Simulation summary

tantalum ditelluride (TaTe₂) (P6₃/mmc, hexagonal), two-dimensional (2D) nanosheet, 2 layers thick
functional: PBE+D3(BJ)
near-Fermi-level density of states (DOS, window half-width ≈ 0.2 eV): 0.889 states/eV per atom

HfS₂Se₂Ti (P2/m, monoclinic)
functional: LDA
near-Fermi-level density of states (DOS, window half-width ≈ 0.2 eV): 0.138 states/eV per atom

InGaSe2, sheet
functional: PBE0@PBE
EA: 3.75 eV

Br₂Cs₂I₄Sn (I4/mmm, tetragonal), Cl replacing Br, 1/8 substitution
functional: PBE
unit-cell parameter a: 8.370 angstrom
c-axis lattice parameter: 11.75 angstrom
average distance from the dopant site to its nearest neighbor: 2.505 angstrom
relative change in volume per atom: -0.353 %

TaW₆ (C2/m, monoclinic), (001) facet, thickness t = 14.0 Å
functional: PBE
remark: doubtful: it includes the strain energy of another functional's geometry
surface energy: 3.99 J/m2

Ga3Al2Sb5 (Cm), Cd substituting for Ga (site 2 of 3), 1 in 9
functional: PBEsol
ΔE_sub: 0.54 eV

ordered PtGe₀.₅Si₀.₅ (P2₁/m, monoclinic), (010) facet, thickness t = 5.5 Å
functional: PET-OMat-S (machine-learned potential)
surface energy: 1.16 J/m2

CoAgCu3 (Imm2), (010) surface, 7.2 Å film
functional: revPBE
magnetic moment: 0.33 μB/atom